First-principles data

Task: estimate the DFT (r2SCAN) result for Heusler Fe2TiSb.
Answer: shear modulus 92 GPa and Young modulus 230 GPa

Q: What does r²SCAN+U give for BaCr2ReO6 in P6322, hexagonal?
A: The shear modulus is 36 GPa and the Young modulus is 97 GPa.

Q: What does DFT (r2SCAN) give for NiTi2N3 in C2/m, monoclinic?
A: The shear modulus is 64 GPa and the Young modulus is 175 GPa.

Task: estimate the DFT (r2SCAN) result for Mn2Ni2SbTe in F-43m, cubic.
Answer: shear modulus 53 GPa and Young modulus 136 GPa

Task: estimate the DFT (r2SCAN) result for La4CuMn3P3O4Te in P4/nmm.
Answer: shear modulus 42 GPa and Young modulus 108 GPa

Task: estimate the DFT (r2SCAN) result for Zr2TaCu2C3 in I4/mmm.
Answer: shear modulus 137 GPa and Young modulus 336 GPa

Task: estimate the DFT (r2SCAN) result for CoFe3O6 in R3, rhombohedral.
Answer: shear modulus 93 GPa and Young modulus 244 GPa

Task: estimate the DFT (PBEsol) result for FeRhGa2 in Fm-3m, cubic.
Answer: shear modulus 95 GPa and Young modulus 247 GPa

Task: estimate the r²SCAN+rVV10 result for V2MoO8 in P-1 (no spin).
Answer: shear modulus 27.4 GPa and Young modulus 67.3 GPa

Q: What does DFT (r2SCAN) give for Sr7Al6ZrO18 in R-3?
A: The shear modulus is 82 GPa and the Young modulus is 208 GPa.

Q: What does DFT (r2SCAN) give for NaSrP in P4/nmm, tetragonal?
A: The shear modulus is 28 GPa and the Young modulus is 69 GPa.

Task: estimate the DFT (r2SCAN) result for BaSr2Mn4Cd2As4 in I4/mmm.
Answer: shear modulus 22 GPa and Young modulus 56 GPa